First-principles data

monoclinic ThGeN in P21/m, monoclinic by r²SCAN -> calculated VBM–CBM gap 0.0 eV